PBE+U predicts that MnHf3O4F6 [Fm-3m] has a magnetic moment of 0.00 μB per atom.
optB88-vdW predicts that tetragonal Fe5Co6Pt2Ni [P4mm, no. 99] has a magnetic moment of 1.77 μB per atom.